Simulation summary

With WC, we obtain for Cd₅FeZr₆ in No. 71 a calculated band gap of 0.0 eV.